First-principles data

According to harmonic transition-state theory on RPBE//rev-vdW-DF2, splitting of cyclo[CH(SiCl2)CHCHCHCH]* into cyclopentadienyl* and SiCl2* on C54-type TiSi2(111) with Si termination (remark: the surface itself rearranges) has a log10 of the backward rate constant in s⁻¹ (300 °C, per site at unit coverages) of 6.8.

According to r2SCAN + defect scattering theory, a substitutional Ti impurity in Ru (ruthenium) [#194] has a residual resistivity in the dilute limit (averaged over directions) of 3.79 μΩ cm per at.%, a residual resistivity in the dilute limit (along a) of 4.00 μΩ cm per at.% and a residual resistivity in the dilute limit (along c) of 3.38 μΩ cm per at.%.

According to DFT-r2SCAN, a single interstitial Ir atom in a-SiO2 (charge state -1, averaged over the lowest-energy site in each cell) (remark: this method missed its lab check; a learned potential made the glass) has a distance from Ir to its nearest atom of 1.96 Å.

At the ωB97M-V//ωB97X-D3(BJ) level, the gas-phase reaction CrOBr3⁻ → CrBr3⁻ + O (remark: not checked against measurements; unsure, as CCSD(T) disagrees) shows a dissociation energy at 0 K of 4.22 eV.